r²SCAN+rVV10 predicts that the etch step (*Ge)Ge(OH)3 + HF(g) → *GeH + GeF(OH)3(g) (HF breaking the last Ge-Ge back bond; once the site has reacted with 2 H2O) on Ge(111), with one H on each top Ge atom (1.25 nm² cell) (remark: may include the relief of strain in an etched pit) has a zero-point vibrational energy (ZPVE) correction to the reaction energy, with reactants and products at infinite separation of -0.03 eV.

r²SCAN+rVV10 predicts that the reaction O-H* + SiH(NMe2)3 → O-SiH(NMe2)2* + HNMe2 (first ligand exchange) on OH-terminated anatase TiO2(001) with 4.7 terminal OH groups per nm² (1.28 nm² surface cell) has a ZPE contribution to the overall reaction energy, with reactants and products both at infinite separation of 0.01 eV.

r²SCAN+rVV10 predicts that the etch step (*As)2(*AsBr)InBr → the surface without it + InBr(g) (InBr leaving; once the site has reacted with 1 Br2) on clean (110) surface of In0.5Ga0.5As (1.46 nm² surface cell) (remark: the alloy is an ordered stand-in) has a zero-point contribution to ΔE_rxn to the separated products of -0.05 eV.

r²SCAN+rVV10 predicts that the reaction O-H* + BCl3 → O-BCl2* + HCl (first ligand exchange) on chlorinated α-Al2O3(0001), with 5.1 terminal Cl and 5.1 bridging OH per nm² (1.37 nm² cell) (remark: other bonds change too) has a ΔE_ZPE of reaction, separated products minus separated reactants of -0.13 eV.

r²SCAN+rVV10 predicts that the reaction Ga-O + HF → Ga-F + H-O of one molecule with one Ga-O bond in Ga2O3 in non-crystalline form (single typical site: bond length 1.9 Å, Ga under attack with 4 O neighbors, departing O with 3 Ga neighbors and angles to the bond of 101° and 137°) (remark: a learned potential made the glass; other bonds change too; the molecule falls apart with no barrier; includes a lasting rearrangement of the glass) has a ZPE-corrected minus uncorrected reaction energy (both measured from the free gas and the empty glass) of 0.12 eV.